Calculated properties

At the DFT (PBE) level, GeSi2O6 [C222] (on the lattice of SnSi2O6) shows an effective mass of electrons of 0.51 m0.
At the mBJ level, tetragonal BiScO₃ [I4/mcm] shows an effective mass of electrons of 0.37 m0.
According to DFT-LDA, tetragonal SrYGaO₄ [I4mm] (under an applied pressure of 16 GPa) has an effective mass of electrons of 0.54 m0.
At the DFT (PBE) level, monoclinic GeSi₂ [Cm] (+0.8% [010] uniaxial strain) (remark: doubtful) shows an effective mass of electrons of 0.25 m0.
At the PBE+D3(BJ) level, In4TeSe2S [P3m1] (remark: doubtful: the gap is so narrow that the bands may be inverted) shows an effective mass of electrons of 0.05 m0.
According to DFT (PBEsol), BaFe2TiO6 [R3] (+2% uniaxial strain along [0001]) (remark: doubtful) has an effective mass of electrons of 4.97 m0.
According to DFT (PBE), rhombohedral LuAl₂BO₆ [R32] has an effective mass of electrons of 0.44 m0.
At the PBEsol+D3(BJ) level, monoclinic ordered Sn₀.₂₅Si₀.₂₅Ge₀.₅O₂ [P2/m] (remark: doubtful: the differences between the cells may be largely numerical noise or rounding) shows an effective mass of electrons of 0.24 m0.
According to r2SCAN+D3(BJ), monoclinic In₃TeSeS [Cm] has an effective mass of electrons of 0.16 m0.
According to DFT (PBEsol), monoclinic SnSi₅C₆ [Cm] has an effective mass of electrons of 0.37 m0.
At the DFT (PBEsol) level, orthorhombic Pb₃SnTi₂O₉ [Cmmm] (remark: doubtful) shows an effective mass of electrons of 1.20 m0.
According to revPBE, rhombohedral Zn₂PI [R3m] has an effective mass of electrons of 0.18 m0.
According to PBE+D3, a nanosheet of CdF₂ has an effective mass of electrons of 0.55 m0.
At the DFT (PBEsol) level, rhombohedral CdSb₂TiS₆ [R3] shows an effective mass of electrons of 0.57 m0.
At the DFT (PBE) level, InGaAl2N4 [Cm] (+2% biaxial strain in the (001) plane, other dimensions held) shows an effective mass of electrons of 0.16 m0.
According to DFT (PBE), trigonal CdBeSeTe [P3m1] has an effective mass of electrons of 0.12 m0.
According to DFT (PBEsol), tetragonal ScBiAl₂O₆ [P4/mmm] (with the lattice vectors of LuBiAl₂O₆) has an effective mass of electrons of 0.53 m0.
At the DFT (r2SCAN) level, tetragonal HfGeO₄ [P4/nbm] shows an effective mass of electrons of 1.03 m0.
According to PBE+D3, a sheet of In3GaS4 has an effective mass of electrons of 0.25 m0.
At the PBE+D3 level, rhombohedral In₂O₃ ((0001) in-plane biaxial strain of -1.6%) shows an effective mass of electrons of 0.16 m0. As measured, unstrained In2O3 (cubic, Ia-3) has an electron mass of 0.3 m_e.
According to WC, monoclinic ordered Ga₁.₅Al₀.₅O₃ [Cm] (shear strain of +3% between the [100] and [010] directions) has an effective mass of electrons of 0.26 m0.
At the DFT (PBE) level, rhombohedral ordered Sc₀.₄In₀.₂Ga₀.₄N [R3̄m] (with the lattice vectors of Sc₂InAl₂N₅) shows an effective mass of electrons of 0.46 m0.
At the DFT (PBE) level, scheelite-type NaLaW₂O₈ [I4̄] (+1% [001] uniaxial strain) shows an effective mass of electrons of 1.78 m0.
At the GLLB-SC level, cubic BaCl₂ [Fm3̄m] (remark: doubtful) shows an effective mass of electrons of 0.90 m0.